| Compound | Symmetry | Case | lab value | Theory | Remark | Result |
|---|---|---|---|---|---|---|
| Mn-Au compound MnAu2 | #71 | - | MnAu2 (CaC2 type, I4/mmm): ordered moment = 3 μB (for Mn) | AM05 | - | density of states N(E) averaged over approximately E_F ± 0.2 eV 0.337 states/eV per atom; avg. Fermi velocity v_F 7.766 10⁵ m/s; spin polarization near the Fermi level -7.36 %; largest on-site spin moment 3.826 μ_B |
| Zr-Ga-Al compound ZrGa2Al3 | #115 | - | - | TM | - | density of states N(E) averaged over approximately E_F ± 0.2 eV 0.396 states/eV per atom |
| Ir-Ag compound IrAg7 | #225 | (001)-plane biaxial strain: -1.5% | - | WC | - | density of states N(E) averaged over approximately E_F ± 0.2 eV 0.407 states/eV per atom |
| Hf2TiSe3Te3 | P3m1 | at 1.5 GPa | - | rev-vdW-DF2 | - | density of states N(E) averaged over approximately E_F ± 0.2 eV 0.295 states/eV per atom |
| ordered YTe0.5S0.5 | #194 | - | - | BEEF-vdW | - | density of states N(E) averaged over approximately E_F ± 0.2 eV 0.296 states/eV per atom |
| Mo-Ni-Sn compound MoNiSn | #194 | at the lattice parameters of NbNiSn | - | PBEsol | - | density of states N(E) averaged over approximately E_F ± 0.2 eV 1.321 states/eV per atom; largest on-site spin moment 0.000 μ_B; Drude plasma energy ħω_p averaged over directions 3.432 eV; free-carrier plasma energy in the ab plane 3.355 eV; unscreened plasma frequency along c 3.579 eV; ρ_0λ averaged over transport directions 10.46 10⁻¹⁶ Ω m² |
| ordered Nb0.5Ta0.5Mo2 | #65 | [100], [001] shear strain component = +4.5% | - | LDA | - | density of states N(E) averaged over approximately E_F ± 0.2 eV 0.463 states/eV per atom; elastic strain energy 15.12 meV per atom; shearing stress (τ) 6.759 GPa |
| MnP-type WP | - | - | - | rSCAN | - | density of states N(E) averaged over approximately E_F ± 0.2 eV 0.366 states/eV per atom |
| tungsten silicide (WSi) | #129 | uniaxial [100] strain of +2% | - | HSE06 | - | density of states N(E) averaged over approximately E_F ± 0.2 eV 0.206 states/eV per atom; avg. Fermi velocity v_F 4.879 10⁵ m/s; elastic strain energy 5.195 meV per atom; uniaxial normal stress (compression negative) 5.947 GPa |
| Mg-Hf-Zn-Ga compound MgHfZnGa | #47 | at the lattice parameters of MgTiZnGa | - | PBEsol | - | density of states N(E) averaged over approximately E_F ± 0.2 eV 0.312 states/eV per atom; avg. Fermi velocity v_F 6.370 10⁵ m/s |
| Ca-Au-Al compound Ca2AuAl7 | #115 | - | - | HSE06 | doubtful | density of states N(E) averaged over approximately E_F ± 0.2 eV 0.145 states/eV per atom |
| NbRuNiAl | I-4m2 | at 2 GPa | - | MVS | - | density of states N(E) averaged over approximately E_F ± 0.2 eV 0.661 states/eV per atom; avg. Fermi velocity v_F 2.401 10⁵ m/s |
| Sc4PTe4 | #12 | - | - | PBEsol | - | density of states N(E) averaged over approximately E_F ± 0.2 eV 0.337 states/eV per atom |
| TiZrV2Si2 | I4mm | - | - | HSE06 | - | density of states N(E) averaged over approximately E_F ± 0.2 eV 0.403 states/eV per atom |
| CaAg2Sn3 | P6/mmm | - | - | HSE06 | - | density of states N(E) averaged over approximately E_F ± 0.2 eV 0.264 states/eV per atom; arithmetic mean of the Voigt and Reuss shear moduli 10.21 GPa; VRH Young's modulus 28.80 GPa; elastic stiffness coefficient c11 86.73 GPa; elastic stiffness coefficient c12 35.96 GPa; elastic stiffness coefficient c13 32.23 GPa |
| Mo-Pt-Rh compound Mo2PtRh | #25 | - | - | HSE06 | - | density of states N(E) averaged over approximately E_F ± 0.2 eV 0.458 states/eV per atom; avg. Fermi velocity v_F 6.451 10⁵ m/s |
| fluorite-type PtAl2 | Fm-3m | - | - | GW (G0W0@PBEsol) | - | density of states N(E) averaged over approximately E_F ± 0.2 eV 0.389 states/eV per atom; avg. Fermi velocity v_F 10.07 10⁵ m/s |
| MgSiN2 | #166 | - | - | vdW-DF2 | - | density of states N(E) averaged over approximately E_F ± 0.2 eV 0.061 states/eV per atom |
| ScIrPdIn | I-4m2 | - | - | PBEsol | - | density of states N(E) averaged over approximately E_F ± 0.2 eV 0.363 states/eV per atom; avg. Fermi velocity v_F 5.912 10⁵ m/s |
| zirconium tungsten boride (ZrW2B2) | #139 | - | - | LDA (VWN) | - | density of states N(E) averaged over approximately E_F ± 0.2 eV 0.313 states/eV per atom |
| Nb5C2N3 | #187 | - | - | WC | - | density of states N(E) averaged over approximately E_F ± 0.2 eV 0.444 states/eV per atom |
| V-Cr-Ni compound VCrNi8 | #83 | - | - | HSE06 | - | density of states N(E) averaged over approximately E_F ± 0.2 eV 0.566 states/eV per atom |
| La-Cu-Ga-Al compound LaCuGa2Al | #119 | - | - | BEEF-vdW | - | density of states N(E) averaged over approximately E_F ± 0.2 eV 0.289 states/eV per atom |
| Ni-Al compound NiAl2 | #11 | - | - | mBEEF | - | density of states N(E) averaged over approximately E_F ± 0.2 eV 0.424 states/eV per atom |
| GaAlNAs | #17 | (010)-plane biaxial strain: +2% | - | N12-SX | doubtful: the average over energy may be far from the value at the Fermi level itself, and can even change the other way | density of states N(E) averaged over approximately E_F ± 0.2 eV 0.052 states/eV per atom |
| lanthanum oxide (La4O) | #221 | (110)-plane biaxial strain: -2.4% | - | PBEsol | - | density of states N(E) averaged over approximately E_F ± 0.2 eV 1.033 states/eV per atom; elastic strain energy 11.44 meV per atom; ⟨σ_∥⟩ (tension positive) -2.930 GPa |
| lanthanum cobalt nickel sulfide (La2CoNiS6) | #148 | - | - | optB88-vdW | - | density of states N(E) averaged over approximately E_F ± 0.2 eV 0.655 states/eV per atom |
| CaCuSn | P4/nmm | - | - | r2SCAN+SOC | - | density of states N(E) averaged over approximately E_F ± 0.2 eV 0.490 states/eV per atom |
| WV2N | C2/m | - | - | HSE06 | - | density of states N(E) averaged over approximately E_F ± 0.2 eV 0.503 states/eV per atom; avg. Fermi velocity v_F 5.143 10⁵ m/s |
| Y-Cu-Sn compound Y2CuSn | #123 | at the lattice parameters of Y2AgSn | - | LDA (VWN) | - | density of states N(E) averaged over approximately E_F ± 0.2 eV 0.944 states/eV per atom; avg. Fermi velocity v_F 2.884 10⁵ m/s |
| HfCoGe2 | P4/nmm | +4.5% biaxial strain in the (110) plane, other dimensions held | - | vdW-DF2 | - | density of states N(E) averaged over approximately E_F ± 0.2 eV 0.585 states/eV per atom |
| La2AsTe | #123 | at the lattice parameters of La2AsSe | - | LDA | - | density of states N(E) averaged over approximately E_F ± 0.2 eV 0.361 states/eV per atom; avg. Fermi velocity v_F 7.167 10⁵ m/s |